Simulation summary

MS2 predicts that Sc₄P₃Se (Pm3̄m) has a calculated bandgap of 0.00 eV.
PBEsol gives a neutral V_{Ir} center in Ir₃MnLa₂ (R3̄m) (24-atom supercell, elemental reference states) a formation energy E_f of 2.44 eV.
HSE06 gives a (001) film of RuFeIr3 (about 10 Å thick (on the ordered crystal's own axes), with Co for the outermost Ir) a magnetic moment per atom of 1.21 μB/atom.
HSE06 gives a neutral Sn_{Sr} center (7-fold site) in SnSr₂S₃Se (Ama2) (28 atoms per supercell) an average outward displacement of the defect's nearest neighbors of 0.008 Å and a maximum atomic displacement in the host lattice of 0.226 Å.
r²SCAN+D3(BJ) predicts that ordered In₀.₆₂₅Ga₀.₃₇₅Te₀.₅Se₀.₅ (Cm) has a direction-averaged hole mass m_h (harmonic mean) of 0.361 m_e.
HSE06 predicts that a (100) film of MnAu3 (about 8 Å thick, with Cu for the outermost Au) has a calculated bandgap of 0.00 eV.
r²SCAN gives the (110) surface plane of RhTa₈ (I4/mmm) (13.6 Å slab) a density of states within about 0.2 eV of the Fermi energy of 0.902 states/eV per atom.
SevenNet-l3i5 (machine-learned potential) gives GaGeSb (R3̄m) a cell volume per atom of 27.5 Å³/atom.
r²SCAN gives a Ge_{C} center (site 4 of 8) in MoTa₄Si₃C₈ (P3m1) (1 in every 24 substituted) an avg. dopant–NN distance (4 neighbors) of 2.775 Å and a relative variation of the volume per atom of 1.248 %.
PET-OMat-S (machine-learned potential) gives Cr₃Si₄ (I4/mmm) a cell volume per atom of 11.9 Å³/atom.
PBEsol gives Ba2Pt3AuGa4 (P-4m2) a density of states within about 0.4 eV of the Fermi energy of 0.545 states/eV per atom.
r²SCAN gives a neutral Bᵢ center in Rh₄Mg₈Ca (C2/m) (26 atoms per supercell) a density of states within about 0.4 eV of the Fermi energy of 0.421 states/eV per atom.
r²SCAN predicts that the (101) surface plane of RhIrTi₄ (P4/mmm) (5.8 Å slab) has a density of states within about 0.2 eV of the Fermi energy of 0.971 states/eV per atom.
HSE06 gives the (110) surface of Ca5RhPd4 (P4/mmm) (9.9 Å film) a work function Φ of 3.00 eV.
PBEsol+DMFT predicts that FeB-type TiB has a largest paramagnetic-state d-shell local moment at long times of 0.094 μ_B and a largest unscreened (instantaneous) d-shell local moment of 1.576 μ_B.
PBEsol predicts that the (001) surface plane of pyrite PtN₂ (12.0 Å slab) has a specific surface energy of 2.37 J/m².
r²SCAN+rVV10 gives a Zr_{Sc} center in NiRu₃Sc₂ (R3̄m) (1 in every 8 substituted) a density of states within about 0.4 eV of the Fermi energy of 0.797 states/eV per atom.
PBEsol+D3 gives Cu₃Na₃P₂Se₂S₆ (P1) (remark: doubtful: it includes the strain energy of another functional's geometry) a formation enthalpy of -0.60 eV per atom.
r²SCAN gives PtMgO₃ (R3c) a lattice constant a of 5.150 Å and a c lattice constant of 13.74 Å.
PBEsol predicts that Zn₂Ir₃ (R3̄m) has a cell volume per atom of 13.8 Å³/atom.
PBEsol predicts that the (101̄0) surface plane of Ti₆GeSi₂ (P6̄2m) (5.9 Å slab) has a density of states within about 0.2 eV of the Fermi energy of 1.615 states/eV per atom.
vdW-DF3-opt1 gives the (100) surface of PtAu (Cmmm) (9.7 Å film) (remark: doubtful) a density of states within about 0.2 eV of the Fermi energy of 0.772 states/eV per atom.
MACE-MPA-0 (machine-learned potential) gives a neutral V_{Ir} center in HgIr₂O₆ (P3̄1m) (27-atom supercell, elemental reference states) a formation energy E_f of 3.58 eV.
vdW-DF-C09 predicts that the (110) surface plane of PtV₃N (C2/m) (10.6 Å slab) (remark: doubtful: it includes the strain energy of another functional's geometry) has a specific surface energy of 3.31 J/m².
LDA gives a Hg_{Tl} center in TcTl₂F₆ (P3̄m1) (1 in every 6 substituted) (remark: doubtful: the average over energy may be far from the value at the Fermi level itself, and can even change the other way) a density of states within about 0.4 eV of the Fermi energy of 0.895 states/eV per atom.
HSE06 predicts that the (100) surface plane of monoclinic HfO₂ (5.0 Å slab) has a specific surface energy of 1.67 J/m².
PET-OMat-S+D3(BJ) (machine-learned potential) gives a neutral V_{Se} center (site 1 of 5) in Zn₆MgSe₅Te₂ (R3m) (42-atom supercell, elemental reference states) a formation energy E_f of 3.55 eV.
SevenNet-l3i5+D3(BJ) (machine-learned potential) predicts that Ta₂O₃ (R3̄) has a formation enthalpy of -2.36 eV per atom.
LDA gives a Zr_{Bi} center (site 1 of 2) in Bi₂Sr₂O₅ (P2₁/m) (1 in every 8 substituted) (remark: doubtful) a total magnetic moment per cell of 0.226 μ_B and a largest local magnetic moment (spin contribution) of 0.022 μ_B.
HSE06 gives the (112̄0) surface plane of InHgPSe (R3m) (10.5 Å slab) a ⟨d_NN⟩ of 2.528 Å, a slab thickness between the outermost nuclei of 8.942 Å and a min. internuclear distance of 2.449 Å.
TM predicts that PtGeTe (Pca2₁) (remark: doubtful: the gap is so narrow that the bands may be crossed or inverted) has a calculated bandgap of 0.07 eV.
WC gives the (110) surface plane of ordered Cs₀.₈K₀.₂Au (P4/mmm) (5.9 Å slab) a specific surface energy of 0.23 J/m².